gas-phase dissociation tmeda⁺ → (CH3)2NCH2CH2⁺ (rearranged) + NMe2, parent molecule: tetramethylethylenediamine by ωB97M-V//ωB97X-D3(BJ) (remark: not checked against measurements) -> ΔE_diss(0 K) 0.74 eV
Al(CH2CHCH2)(CH3)2 on Al/Co-terminated CoAl(110) by detailed balance with unit sticking on optB88-vdW//rev-vdW-DF2 (remark: the same calculation in rev-vdW-DF2 missed its lab check on binding energies; a bond is so stretched that an adsorbate may be little more than its pieces; some starts fell apart, so it may be short-lived) -> log10 k_des(200 °C) in s⁻¹ -8.7, log10 k_des(300 °C) in s⁻¹ -4.0, log10 k_des(400 °C) in s⁻¹ -0.7
a-Si3N4 surface bearing 4.3 NH2 groups and 4.3 NH groups per nm², reaction Hhfac → C5HO2F6* + H* (Hhfac = hexafluoroacetylacetone (enol)), 1.16 nm² supercell by r2SCAN+rVV10 (remark: not checked against measurements; its edge-sharing tetrahedra may be unusually reactive; one patch of a glass that a learned potential made; the slab has a lower form) -> energy change of reaction from isolated reactants to adsorbed products -1.42 eV
tetragonal (P42/nmc) Hf0.5Zr0.5O2 with Ce on 3.12% of the cation sites, stress-free, one quasi-random Zr16Hf15CeO64 cell by HSE06 (remark: not checked against measurements) -> orientationally averaged ε∞ 4.64
4H-silicon carbide, N–F complex (N_C–F_C), 4H polytype, charge -1, spin 1/2, on the hexagonal site of C and the quasi-cubic site of C, about C1 symmetry by r2SCAN on HSE06 geometries -> total spin population on the C atoms 0.27 electrons, total spin population on the F atoms 0.03 electrons, total spin population on the N atoms 0.00 electrons, total spin population on the Si atoms 0.70 electrons
SiH4* dissociation to SiH3* + H* over Cl-precovered (7.3 nm⁻²), Si-terminated C54-TiSi2(111), surface cell area 1.36 nm² by r2SCAN+rVV10//rev-vdW-DF2 (remark: the same calculation in rev-vdW-DF2 missed its lab check on clean surfaces' barriers; the surface itself rearranges; the layer rearranges into a lower form than its reference; an adsorbed state may be short-lived; the layer has a lower arrangement that the search missed; counts from the reactant's rearranged layer; the top may be too high, as its layer is in a higher form than the reactant's; may include a further rebuilding of the surface) -> transition-state energy relative to the separately adsorbed products 1.23 eV
uncovered (100) face of Si0.5Ge0.5, reconstructed into asymmetric dimers with primitive (2×2) periodicity, N atom (in C2H6N; bonded to 2 C, and to Si of the surface) of reacted SiMe2(NMe2)2 (split into C4H12NSi (on Ge and Si) and C2H6N (on Si)), surface coverage 0.82 nm⁻² by r2SCAN ΔSCF on r2SCAN+rVV10 geometries (remark: not checked against measurements; one random arrangement of the alloy; other products may be lower) -> N 1s core-level shift with respect to N bound to 2 C and Si in gaseous bis(dimethylamino)dimethylsilane -0.45 eV, N 1s core-level shift in the initial-state approximation, referenced to N bonded to 2 C and Si in gaseous Me2Si(NMe2)2 1.52 eV, N 1s core-level shift due to final-state relaxation (reference: nitrogen attached to 2 C and one Si in an isolated SiMe2(NMe2)2 molecule) -1.97 eV
HfO2:Ca (6.25 cat%) in the monoclinic P21/c phase with compensating V_O on 3.12% of sites, polar-phase (001) in-plane lattice, ε∥ = +2%, this phase in its lowest-energy epitaxial orientation, single quasirandom Hf30Ca2O62 supercell by r2SCAN+rVV10 -> effective coordination number around Ca 5.8, average bond length of Ca 2.260 angstrom, effective coordination number around Hf 6.5, average bond length of Hf 2.119 angstrom, effective coordination number around O 3.4, average bond length of O 2.126 angstrom
sinoite (disilicon dinitride oxide), Fe dopant on a Si site (Fe_Si), charge state -2, total spin 2, approximate point group C1 by DD-PBE0 on HSE06 geometries -> total spin population on the Fe atoms 3.65 electrons, total spin population on the N atoms 0.19 electrons, total spin population on the O atoms 0.10 electrons, total spin population on the Si atoms 0.06 electrons
CH3Cl adsorbed on Si-terminated IrSi(011) (axes b < a < c) by rev-vdW-DF2 (remark: this method missed its lab check) -> ΔE_ads (negative for stable adsorption) -0.48 eV, formation energy w.r.t. CH4(g) + HCl(g) + H2(g) 0.37 eV
p(2×1)-O/Mo(110) (0.5 ML, threefold hollow), Mo atom (in F4Mo; bonded to 4 F, and to 2 O of the surface) of reacted MoF6 (split into F4Mo (on Mo and O) and 2 × F (on Mo)), surface coverage 0.89 nm⁻² by RPBE ΔSCF on r2SCAN+rVV10 geometries (remark: its lab check passed, but had no case like this; other products may be lower; less sure for a transition metal in a compound) -> Mo 3d5/2 core-level binding energy relative to EF (calibrated against one experimental peak) 230.44 eV, Mo 3d5/2 BE shift from the substrate signal 2.54 eV
pseudomorphic vanadium on rhenium (0001), 3 ML thick by r2SCAN+rVV10 -> E_vac − EF 4.22 eV, shortest bond from the contact layer to a substrate Re atom 2.53 angstrom, first-layer Bader charge per atom 0.37 e, size of the outermost atomic layer's Hirshfeld spin moment, per atom 1.54 μ_B, first moment of the top layer's d-projected DOS relative to EF 0.68 eV